Calculated properties

## bare W(100) surface, one impact of a neutral 15 eV He atom, incidence: normal, impact parameters: 1.86 Å and 1.99 Å (two first-layer W atoms), slab temperature: 0 K, depth origin: topmost host atom, positive downward
r2SCAN molecular dynamics results
remark: one trajectory, not a mean
kinetic energy of the target slab 0.5 fs into the simulation: 0.00 eV
kinetic energy of the target slab 2.9 fs into the simulation: 0.00 eV
kinetic energy of the target slab 5.4 fs into the simulation: 0.00 eV
kinetic energy of the target slab 7.8 fs into the simulation: 0.00 eV
kinetic energy of the target slab 10.4 fs into the simulation: 0.00 eV
kinetic energy of the target slab 13.3 fs into the simulation: 0.02 eV

## initially bare Si(100), with buckled dimers (p(2×2)), after adding 13.5 F per nm², one impact of a neutral 25 eV Ar atom, incident along the normal, on a line that passes 1.99 Å from F 0.9 Å above the top and 1.23 Å from F 0.2 Å below the top, slab at 0 K, depths below the host's highest atom, negative above it
r2SCAN molecular dynamics results
remark: one trajectory, not a mean
kinetic energy of the target slab 311.6 fs into the simulation: 5.68 eV

## bare Pt(111) surface, one impact of a neutral 14.3 eV Xe atom, polar angle of incidence 45°, impact parameters of 1.37 Å and 0.74 Å with respect to two first-layer Pt atoms, surface temperature 0 K, depth counted downward from the top host atom
r2SCAN molecular dynamics results
remark: one trajectory, not a mean
kinetic energy of the target slab 1.3 fs into the simulation: 0.00 eV
kinetic energy of the target slab 16.5 fs into the simulation: 0.00 eV
kinetic energy of the target slab 30.6 fs into the simulation: 0.00 eV
kinetic energy of the target slab 44.8 fs into the simulation: 0.00 eV
kinetic energy of the target slab 59 fs into the simulation: 0.00 eV
kinetic energy of the target slab 73.7 fs into the simulation: 0.13 eV